[PET-OMat-S (machine-learned potential)] CuNiF4 [Cmmm], +3% uniaxial strain along [100]: E_strain = 4.845 meV per atom, axial stress under uniaxial loading (tensile positive) = 4.416 GPa
[PET-OMat-S (machine-learned potential)] Ru9Nb2Ta [P-3m1, No. 164], -2.4% biaxial strain in the (10-10) plane: E_strain = 25.99 meV per atom, mean in-plane stress σ_∥ (positive = tensile) = -12.23 GPa
[MACE-MPA-0 (machine-learned potential)] SnGaAg2Cu4 [Amm2, No. 38], +2% biaxial strain in the (010) plane: E_strain = 1.521 meV per atom, mean in-plane stress σ_∥ (positive = tensile) = 0.785 GPa
[PBE] alpha-silicon nitride [P31c, No. 159], +0.75% biaxial strain in the (0001) plane: E_strain = 1.684 meV per atom, mean in-plane stress σ_∥ (positive = tensile) = 3.507 GPa
[PET-OMat-S (machine-learned potential)] AgCrS2 [R3m], +1% uniaxial strain along [0001]: E_strain = 0.611 meV per atom, axial stress under uniaxial loading (tensile positive) = 1.074 GPa
[PBEsol] WSSe, 2D sheet, -0.75% uniaxial strain along a shortest lattice vector: E_strain = 0.817 meV per atom, uniaxial stress as force per unit width (positive for tension) = -1.063 N/m
[PET-OMAD-S (machine-learned potential)] Al3YO6 [C2/m, No. 12], -3.6% biaxial strain in the (001) plane: E_strain = 32.67 meV per atom, mean in-plane stress σ_∥ (positive = tensile) = -13.22 GPa
[rev-vdW-DF2] PbC2O4 [P-1], +1% biaxial strain in the (001) plane: E_strain = 0.269 meV per atom, mean in-plane stress σ_∥ (positive = tensile) = 0.508 GPa
[PET-OMAD-S (machine-learned potential)] cubic perovskite barium zirconate, +0.75% shear strain between [001] and [110]: E_strain = 0.215 meV per atom, shear component of the stress tensor = 0.617 GPa
[PBEsol] MoW2S3Se3, 2D sheet, -1.2% uniaxial strain in its plane, at right angles to a shortest lattice vector: E_strain = 1.969 meV per atom, uniaxial stress as force per unit width (positive for tension) = -1.632 N/m
[LDA] ordered Ta0.5Nb0.5Ru3 [P4/mmm, No. 123], +1.6% biaxial strain in the (001) plane (remark: doubtful): E_strain = 7.708 meV per atom
[PBEsol] 2H-CuAlO2 [P63/mmc], +2% biaxial strain in the (0001) plane: E_strain = 7.089 meV per atom
[PBEsol] lithium metasilicate [Cmc21, No. 36], -3.6% biaxial strain in the (001) plane, other dimensions held (remark: doubtful: two programs disagree under PBEsol): E_strain = 18.18 meV per atom
[GFN1-xTB (tight binding)] Al2GaPAs2 [P3m1, No. 156], +2% biaxial strain in the (0001) plane: E_strain = 7.135 meV per atom, mean in-plane stress σ_∥ (positive = tensile) = 2.491 GPa
[PET-OMat-S (machine-learned potential)] ordered Cd0.5Zn0.5O [P3m1, No. 156], +2.25% biaxial strain in the (0001) plane, other dimensions held: E_strain = 9.505 meV per atom, mean in-plane stress σ_∥ (positive = tensile) = 4.445 GPa
[SevenNet-l3i5 (machine-learned potential)] Ba3TaTi2O9 [P4/mmm], +2.25% shear strain between [100] and [001]: E_strain = 1.933 meV per atom, shear component of the stress tensor = 2.033 GPa